Computed values

According to r2SCAN+SOC, a silicon-for-carbon substitution in hexagonal Hf2ZnC (P63/mmc, No. 194) (sublattice concentration 1/8) has a density of states within about 0.4 eV of the Fermi level of 0.541 states/eV per atom.
According to r²SCAN, a mercury-for-zinc substitution in tetragonal CaZnIn5 (P4/mmm, No. 123) (sublattice concentration 1/4) has a density of states within about 0.4 eV of the Fermi level of 0.388 states/eV per atom.
At the r²SCAN level, trigonal Ru3Rh2Co7 (P3m1, No. 156) (remark: doubtful) shows an elastic constant C44 of 101.6 GPa and a Poisson's ratio (Hill average) of 0.292.
According to r2SCAN+D3(BJ), Rb substituting for Cs in Cs2TaBr2I4 (C2/m) (1 in 8) has a density of states within about 0.4 eV of the Fermi level of 0.689 states/eV per atom.
According to HSE12s, monoclinic In2BP2As (Cm, No. 8) has a theoretical band gap of 0.65 eV.
According to PBEsol, orthorhombic Hf5ZrC2P2 (Amm2, No. 38) has a density of states within about 0.4 eV of the Fermi level of 0.374 states/eV per atom and an energy of mixing from Zr3CP and Hf3CP in the Cmcm structure of 5.576 meV/atom.
At the LDA level, tetragonal ordered Mg2.5Zn0.5Ag2 (P4/mmm, No. 123) (remark: doubtful) shows a density of states within about 0.4 eV of the Fermi level of 0.266 states/eV per atom.
At the PBEsol level, a (0 0 1)-oriented surface of orthorhombic BaIn (Cmcm, No. 63) (t_film = 8.2 Å) shows a work function of 2.66 eV.
At the LDA level, the (001) surface of CaPb4S5 (Immm) (10.4 Å film) shows an ionization energy of 4.65 eV.
At the HSEsol+SOC level, a (0 1 0)-oriented surface of orthorhombic In3Al2As4Sb (Imm2, No. 44) (t_film = 4.3 Å) shows a theoretical band gap of 1.70 eV.
At the r2SCAN+D3(BJ)-ATM level, the (010) surface of Ag2S3 (Fdd2) (12.3 Å film) shows an ionization energy of 5.46 eV.
At the MS-B86bl level, tetragonal Ti5AgAl4 (P4/mmm, No. 123) shows a density of states within about 0.4 eV of the Fermi level of 0.859 states/eV per atom.